Simulation summary

When the point defect Br$_{\mathrm{Se}}$ in CdI2-type platinum(IV) selenide (-1.5% biaxial strain in the (0001) plane, 1/18 doping) is calculated with PBE+D3(BJ), the density of states within about 0.4 eV of the Fermi energy is 0.299 states/eV per atom.

When a (11-20) film of LiGaSe2 (about 8 Å thick (on the ordered crystal's own axes), with S for the outermost Se) is calculated with DFT-PBEsol, the conduction band minimum below the vacuum level is 4.42 eV.

We ran DFT-PBE on Al4As2PSb (Cm) and found that its calculated electronic band gap is 0.94 eV.

We ran DFT-PBEsol on a (100) film of GaAlN2 (about 10 Å thick ({11-20} on the underlying hexagonal axes), with In for the outermost Al) and found that its conduction band minimum below the vacuum level is 3.96 eV.

When ordered Ba$_{0.25}$Sr$_{0.75}$ (No. 225) is calculated with DFT-r2SCAN, the B$_0$ is 11 GPa.

We ran PET-OMat-S+D3(BJ) (machine-learned potential) on the point defect v$_{\mathrm{Ta}}^{0}$ in ordered LiTa$_{0.5}$Nb$_{0.5}$O$_3$ (No. 146) (40-atom cell, chemical potentials of the pure elements) and found that its defect formation enthalpy ΔH$_f$ is 16.47 eV.

We ran DFT (LDA) on CoNiB (cobalt nickel boride) (No. 46) and found that its total magnetic moment per atom is 0.07 μ_B/atom.

When Ba2YInSe5 (Cmc21) is calculated with DFT-r2SCAN, the E$_{form}$ is -1.93 eV atom⁻¹.

We ran DFT-PBE on the (10-10) surface of hcp Ru (P63/mmc) (14.1 Å film) and found that its WF is 4.80 eV. When it is measured, the work function is 4.6 eV (single crystal, (10-10) face, recommended from several methods).

We ran DFT-PBE on PbSnSe$_2$ (lead tin selenide) (No. 166) and found that its E$_{form}$ is -0.50 eV atom⁻¹.

When ordered BeZn$_2$Te$_{0.5}$SSe$_{1.5}$ (No. 8) is calculated with PBE+D3 (remark: doubtful: it includes the strain energy of another functional's geometry), the enthalpy of mixing ΔH$_{mix}$ from the P1 end members Be$_2$Zn$_4$S$_3$Se$_3$ and Be$_2$Zn$_4$Te$_3$Se$_3$ is 28.71 meV per atom.

When the point defect Ti$_{\mathrm{Sc}}$ in orthorhombic lanthanum scandium oxide (No. 62) (25% Ti doping) is calculated with DFT-PBEsol, the net spin magnetic moment per cell is 1 μB and the highest spin moment of any atom is 0.500 μB.

When intermetallic RuNi (110) (No. 123) (9.2-Å-thick slab) is calculated with DFT-PBE, the surface energy per unit area is 2.50 J m⁻².

We ran DFT-PBE on CaIrO3 (Cmcm) and found that its E$_{form}$ is -1.69 eV atom⁻¹.

We ran DFT-PBE on YScN$_2$ (yttrium scandium nitride) (No. 123) and found that its B$_0$ is 174 GPa.

We ran rSCAN on ordered Hf$_{0.5}$Zr$_{0.5}$SnO$_4$ (No. 2) (remark: doubtful: it includes the strain energy of another functional's geometry) and found that its enthalpy of mixing ΔH$_{mix}$ from the C2/m end members HfZr$_3$O$_8$ and HfSn$_3$O$_8$ is 20.64 meV per atom.